DFT results

* BiSb2Au3F18 (Immm): r2SCAN meta-GGA (remark: doubtful: it includes the strain energy of another functional's geometry) SbAuF6–BiAuF6 mixing energy (Fm-3m endmembers as reference) -26.66 meV/atom